According to r²SCAN+SOC, Cu4ZnGe2 in P4/mmm has a computed VBM–CBM gap of 0.0 eV.
At the DFT-r2SCAN level, CdPdAu6 in I4/mmm, #139 (remark: doubtful) shows an electronic DOS in a window of about ±0.2 eV centered on the Fermi energy of 0.291 states/eV per atom.